First-principles data

| Crystal | Space group | System | Functional | Remark | Result |
|---|---|---|---|---|---|
| W3MoGeSi7 | Pm | -3% biaxial strain in the (010) plane | vdW-DF-cx | - | density of states N(E) averaged over approximately EF ± 0.4 eV 0.115 states/eV per atom |
| Ag₅NiSn₂ | Pm, monoclinic | under biaxial strain of +2.4% in the (100) plane | PBE | - | density of states N(E) averaged over approximately EF ± 0.4 eV 0.400 states/eV per atom |
| Hf₃WO₈ | Pmmm, orthorhombic | biaxially strained by +3% in the (001) plane, cell otherwise fixed | WC | doubtful: the average over energy may be far from the value at the Fermi level itself, and can even change the other way | density of states N(E) averaged over approximately EF ± 0.4 eV 0.414 states/eV per atom |
| SnSeTe | Pm, monoclinic | in the unit cell of MoSeTe | LDA | - | density of states N(E) averaged over approximately EF ± 0.4 eV 0.484 states/eV per atom |
| Au₅CuSn₆ | P3̄m1, trigonal | - | PBE | - | density of states N(E) averaged over approximately EF ± 0.4 eV 0.351 states/eV per atom |
| TiTaNbN3 | Pmm2 | -1% uniaxial strain along [001] | PBEsol | - | density of states N(E) averaged over approximately EF ± 0.4 eV 0.431 states/eV per atom; strain energy Es 1.622 meV per atom; stress along the uniaxial loading direction (positive for tension) -4.718 GPa |
| Sn2Si6C5Ge3 | P3m1 | - | rev-vdW-DF2 | - | density of states N(E) averaged over approximately EF ± 0.4 eV 0.171 states/eV per atom |
| Al₄Hf₃C₆ | R3̄m, rhombohedral | under biaxial strain of -1.5% in the (0001) plane | PBEsol | - | density of states N(E) averaged over approximately EF ± 0.4 eV 0.139 states/eV per atom; strain energy Es 8.547 meV per atom; avg. in-plane stress (+ = tension) -7.952 GPa |
| Ti₃VO₈ | Cm, monoclinic | under biaxial strain of +1% in the (001) plane | LDA | - | density of states N(E) averaged over approximately EF ± 0.4 eV 0.241 states/eV per atom; spin polarization around the Fermi energy 77.62 %; maximum site-projected spin moment 0.866 Bohr magnetons |
| Hf4TiTa5Si6 | P3 | - | PBEsol | - | density of states N(E) averaged over approximately EF ± 0.4 eV 0.672 states/eV per atom |
| Ga₂NAs | Cm, monoclinic | biaxially strained by +1% in the (001) plane, cell otherwise fixed | r²SCAN+D4 | - | density of states N(E) averaged over approximately EF ± 0.4 eV 0.054 states/eV per atom |
| TiTaO₄ | Pnc2, orthorhombic | - | PBEsol | - | density of states N(E) averaged over approximately EF ± 0.4 eV 0.509 states/eV per atom; spin polarization around the Fermi energy 60.46 %; maximum site-projected spin moment 0.486 Bohr magnetons |